Simulation summary

formula & method & remark & heat of formation [eV per atom] & experimental value \\
\hline
orthorhombic strontium hydride & DFT-PBE & doubtful: it includes the strain energy of another functional's geometry & -0.53 & formation enthalpy -177 kJ/mol (α, PbCl2 type, 298 K) \\